DFT results

Calculations on Al3As2Sb (I-4m2) (under uniaxial strain of +1.5% in the [001] direction, other dimensions fixed) with PBE+D3(BJ) yield a mean electron mass of 0.12 m_e.

Calculations on BAlN2 (P-4m2) with DFT-LDA yield a mean electron mass of 0.42 m_e.

Calculations on calomel (HgCl) with DFT-LDA yield a mean electron mass of 0.51 m_e.

Calculations on WMo3O12 (Pm) (biaxially strained by +1.5% in the (001) plane) with r2SCAN+rVV10 yield a mean electron mass of 1.17 m_e.

Calculations on WSSe (P-6m2) (+2% biaxial strain in the (0001) plane) with DFT-LDA yield a mean electron mass of 0.41 m_e.

With DFT (PBEsol), we obtain for AlF3 (Pm-3m) a mean electron mass of 0.54 m_e.

Calculations on Ta3VO10 (Pm) with DFT (PBE) (remark: doubtful) yield a mean electron mass of 1.63 m_e.

Calculations on KYS2 (R-3m) (uniaxially strained by +0.5% along [11-20]) with r2SCAN meta-GGA (remark: doubtful) yield a mean electron mass of 0.58 m_e.

Calculations on ScLuAl2O6 (R3) (in the unit cell of ScGaAl2O6) with DFT (PBEsol) yield a mean electron mass of 2.50 m_e.

Calculations on GeHfO4 (P-3m1) (ordering with P3m1 symmetry, 38% of pairs unlike) with DFT (PBEsol) yield a mean electron mass of 0.45 m_e.

Calculations on W4SeTe7 (Pm) with rev-vdW-DF2 (remark: doubtful) yield a mean electron mass of 0.46 m_e.

Calculations on CdS (P3m1) ((0001)-plane biaxial strain: +3%, cell clamped out of plane) with DFT (PBEsol) yield a mean electron mass of 0.10 m_e. As measured, unstrained CdS (wurtzite, P63mc) has an electron mass of 0.205 m_e (single crystal, exciton magneto-absorption).

With DFT-LDA, we obtain for monoclinic LaTaO4 (P21/c) (+0.5% uniaxial strain along [010]) (remark: doubtful) a mean electron mass of 0.94 m_e.

With vdW-DF2, we obtain for InGaAlN3 (Cc) a mean electron mass of 0.16 m_e.

Calculations on CsCl-type CsI (Pm-3m) with DFT (PBE) yield a mean electron mass of 0.28 m_e. As measured, it has an electron mass of 0.42 m_e (CsCl type, band mass, not polaron mass).

With DFT (PBEsol), we obtain for Cs2PdI2F4 (C2/m) (-0.5% uniaxial strain along [010]) (remark: doubtful) a mean electron mass of 0.20 m_e.

Calculations on Mg2HgZn3Te6 (P3m1) with DFT-LDA yield a mean electron mass of 0.07 m_e.

Calculations on α-Ga4GeO8 (C2/m) with DFT-LDA yield a mean electron mass of 0.26 m_e.

Calculations on cubic TlI (Pm-3m) with PW91 yield a mean electron mass of 0.26 m_e.

With DFT (PBEsol), we obtain for Ge3Si3N8 (R3) (under uniaxial strain of +1.5% in the [0001] direction, other dimensions fixed) a mean electron mass of 0.34 m_e.

Calculations on MgAl2S2Se2 (R-3m) (biaxially strained by -0.8% in the (0001) plane) with PBE+D3(BJ) (remark: doubtful) yield a mean electron mass of 0.43 m_e.

With optB86b-vdW, we obtain for Mg2ZrTiS6 (R3) a mean electron mass of 1.39 m_e.

With rev-vdW-DF2, we obtain for InGa2N3 (P63/mcm) a mean electron mass of 0.13 m_e.

Calculations on Al4P2AsSb (R3m) with DFT (PBE) yield a mean electron mass of 0.35 m_e.